First-principles data

## monoclinic HfO2 (P21/c), Mg on Hf's site next to interstitial H, net spin 1 μB at charge -2 and 0 μB at charge -3, in a metastable form at charge -2
r²SCAN results
remark: one charge is never the lowest (negative U); the pair isn't bound at some charges; this method missed its lab check
ε(-2/-3) − E_v: 2.53 eV
E_c − ε(-2/-3): 2.06 eV